bare TiN(100) versus amorphous Si3N4 with 4.3 NH2 and 4.3 NH per nm², initial uptake of hydridodimethylaluminium with no inhibitor, precursor at 10 Pa | transition-state theory on optB88-vdW//r2SCAN+rVV10 (no better than guessing on published processes) (remark: r2SCAN+rVV10 missed its lab check on sticking probabilities; first steps on ideal surfaces, not a film's selectivity; one patch of a glass that a learned potential made; the limits are for a further step that takes 1 s or no time; the slab has a lower form; this approach missed its lab check on selectivity; uptake on Si3N4 may be too high; uptake on TiN(100) may be too high) | lower bound of log10 of the TiN(100)-to-Si3N4 uptake-rate ratio at 350 °C -2.6 | upper limit of log10 of the uptake rate on TiN(100) over that on Si3N4 at 350 °C 0.0